compound, symmetry, system, method, remark, result
amorphous HfO2 on monolayer WSe2, -, Hf atom (bonded to 5 O at 2.03 to 2.13 Å; 2.0 Å from the defect's centre; 2.3 Å into the amorphous HfO2 from the interface) at an O vacancy (charge 0; 1.5 Å into the amorphous HfO2 from the interface) in a stack, r²SCAN ΔSCF on HSE06+D3(BJ) geometries, atoms' shifts narrowly missed their lab check; one small model of the interface; the frozen core made Hf's shifts 21% too large in test molecules, core-level Hf 4f binding-energy shift (relative to the same atom without the defect) -0.51 eV
a free-standing (10-10) film of 4 cation layers cut from hexagonal (P-3m1) La2O3, -, "indexed on a 3.9 × 3.9 × 6.1 Å cell, 2×1 cell, with 2 H2O taken up on each face per 48 Å² cell", LDA on r²SCAN+rVV10 geometries, not checked against measurements; sensitive to the arrangement of H, magnitude of the difference between its faces' vacuum levels 0.27 eV
"GaSe-type Ga₂SeTe homobilayer with Se-terminated inner faces and Te-terminated outer faces in AbbA BccB stacking, Ga pairs in the middle of each layer", -, "sites lettered from the bottom, anions in capitals", r²SCAN+rVV10, not checked against measurements, interlayer spacing between the facing atomic planes 3.230 Å; electrostatic potential step (vacuum above minus below) -9.7 mV; interlayer shear mode of rigid layers 13.2 cm-1; interlayer breathing mode of rigid layers 22.9 cm-1; mean electrostatic potential at the upper layer's atoms minus the lower's -11.3 mV; electron transfer from the lower layer to the upper 0.62 ×10¹² cm⁻²
one Ta atom on free-standing monolayer 1H-MoSe2 with a vacancy of one Mo and three of its Se neighbours (cut from the upper face), -, where it lands from above, r²SCAN+rVV10, -, Bader charge of Ta 1.27 e; Hirshfeld moment of Ta 0.17 μB; net spin moment 1 μB; shortest Ta-Se distance 2.52 Å; shortest Ta-Mo distance 2.72 Å
hydroxyl-covered m-ZrO₂(1̄11) bearing 4.5 bridging OH/nm², -, "ordered monolayer of the silanetriol C10H7F17O3Si (O-H* + R-Si(OH)3 → O-Si(OH)2R* + H2O, R = 1H,1H,2H,2H-perfluorodecyl), 2.25 molecules per nm², 1 per cell", rev-vdW-DF2, "this kind of calculation missed its lab check; such tilts were far too large; the silanes aren't cross-linked; protons moved, so the layer isn't quite the equation's product; includes a rearrangement of the surface", tilt of the tails from the surface normal 54 degrees
amorphous HfO₂ with 6.7 F/nm², -, "ligand transfer F* + SiHCl(CH3)2 → Cl* + SiHF(CH3)2, which hands Cl to a top Hf atom (originally bonded to 5 F and 1 O), 1.19 nm² cell", r²SCAN+rVV10, "this method missed its lab check on barriers; a higher saddle may lie on the way; a more strongly bound state lies off this path; one patch of a glass that a learned potential made; the barrier may be largely the molecule's release from another site; the surface is metastable, as it has a lower form", "overall barrier (largest rise from any state to a later one, desorption included) 1.04 eV"
acac ligand detachment from Ru(acac)3* to give Ru(acac)2* + acac* on Ru(0001) with Al preadsorbed at 13.2 × 10¹⁴ atoms/cm², -, "1.59 nm² cell, acac: acetylacetonate", harmonic transition-state theory on optB88-vdW//rev-vdW-DF2, "the same calculation in rev-vdW-DF2 missed its lab check on clean surfaces' barriers; the surface itself rearranges; the search may have missed a lower arrangement of the layer; DFT didn't follow the whole path; may be too fast, as any rise to the separated fragments isn't counted", log10 of the forward rate constant in s⁻¹ (200 °C) 9.6; log10 of the forward rate constant in s⁻¹ (300 °C) 10.3; log10 of the forward rate constant in s⁻¹ (400 °C) 10.8; log10 of the reaction probability per collision from the gas (300 °C) 0.0
the reaction 12/5 Ti5Si3(s) + Ti(CH3)Cl3(g) → 9/5 Ti5Si4(s) + 3/2 TiCl2(s) + 3/2 TiH2(s) + TiC(s), -, -, optB88-vdW//rev-vdW-DF2, "this method missed its lab check, putting depositions too far uphill", electronic reaction energy -3.82 eV; reaction free energy with each gas at 1 bar (200 °C) -2.49 eV; reaction free energy with each gas at 1 bar (300 °C) -2.19 eV; reaction free energy with each gas at 1 bar (400 °C) -1.90 eV
SiI₃N(CH₃)₂* dissociation into N(CH₃)₂* + SiI₃* on the silicon-terminated (210) surface of HfSi (b < c < a setting), -, -, harmonic transition-state theory on optB88-vdW//rev-vdW-DF2, "the same calculation in rev-vdW-DF2 missed its lab check on barriers; it probably has a faster way to split; only an estimate, as no saddle converged", log10 of the reaction probability per collision from the gas (300 °C) 0.0
a-In–Ga–Zn–O with cation ratio In:Ga:Zn = 3:1:2, -, "O atom (bonded to 3 In and 1 Zn; 3.41 Å from the defect) at an O vacancy (charge +2; the missing O was bonded to 1 In, 1 Ga and 1 Zn; nearest metals Zn at 1.8 Å, Ga at 2.0 Å, In at 2.6 Å, In at 3.3 Å and In at 3.4 Å)", r²SCAN, such values missed their lab check; a learned potential made the glass; the structure isn't a minimum in HSE06, quadrupole coupling C_Q of ¹⁷O 4.07 MHz; field-gradient asymmetry η 0.45
Hf-site Zn near the a-HfO₂/a-InGa₃Zn₂O₈ interface, -, "0.9 Å into the amorphous HfO2 from interface 2, at a site bonded to 6 O", HSE06, one site in one model, "net spin moment (charge state -1) 1 μB; length of the Zn atom's shortest bond, to O (charge state -1) 1.911 Å; intrinsic atomic orbital (IAO) charge of the Zn atom (charge state -1) 1.54 e; largest Hirshfeld spin of one atom, on O (charge state -1) 0.53 μB"
rutile germanium dioxide, P4₂/mnm, "defect pair of a substitutional N impurity at the O site and a substitutional F impurity at the O site (N_O–F_O), charge +1, spin 1/2, about C2v symmetry, nucleus: O with 3 Ge at 1.89 to 1.90 Å, 2.65 Å from the atom with the most spin, mean of 4 alike", r²SCAN on HSE06 geometries, -, quadrupole coupling eQVzz/h of ¹⁷O 7.69 MHz; net spin on the atom (in its Voronoi cell) 0.023 electrons
clean Si-Co-Si trilayer-terminated CoSi₂(111), -, "Ti atom (bonded to 4 I, and to Co and 3 Si of the surface) of intact adsorbed TiI4, coverage 0.91 per nm²", r²SCAN ΔSCF on r²SCAN+rVV10 geometries, "not checked against measurements; partly dissociated, with a bond stretched by over 18%; at best metastable, as a reacted form is lower; less sure for a transition metal in a compound", "core-level Ti 2p3/2 binding-energy shift (relative to Ti bonded to 4 I in gaseous titanium tetraiodide, after adding the adsorbate-free surface's work function) -3.03 eV; initial-state part of the Ti 2p3/2 shift (relative to Ti bonded to 4 I in gaseous titanium tetraiodide, after adding the adsorbate-free surface's work function) -0.19 eV; final-state (screening) part of the Ti 2p3/2 shift (relative to Ti bonded to 4 I in gaseous titanium tetraiodide, after adding the adsorbate-free surface's work function) -2.84 eV"
In-Ga-O in the amorphous phase (In:Ga at. ratio 1:1), -, "O atom (bonded to 1 In and 2 Ga at 1.83 to 2.21 Å), defect-free, quenched sample 6", r²SCAN with semicore states, such values missed their lab check; a learned potential made the glass, quadrupole coupling C_Q of ¹⁷O 6.70 MHz
Ta₃N₅ (amorphous), -, "one H2 molecule, at one cell's lowest site, centred 2.58 Å from the nearest atom of the undisturbed glass, closest contact H to N 2.45 Å, at rest", r²SCAN+rVV10, "a learned potential made the glass; for the intact gas, which may also react with the glass", Bader charge of the molecule -0.02 e; bond length in the molecule 0.745 Å; largest displacement of an atom of the glass 0.05 Å; strain energy of the glass 0.03 eV
(0001)-oriented β-Si₃N₄ with surface concentrations of 6.0 × 10¹⁴ NH₂/cm² and 6.0 × 10¹⁴ NH/cm², -, "adsorbed product of the step N-Zr(NEtMe)3* + NH3 → N-Zr(NH2)(NEtMe)2* + HNEtMe (earlier: Zr(NEtMe)4 binds at N-H and loses NEtMe as HNEtMe), coverage 0.67 per nm²", r²SCAN on r²SCAN+rVV10 geometries, the product may have lower forms, shift of the vacuum level by the adsorbate (relative to the adsorbate-free surface) 0.52 eV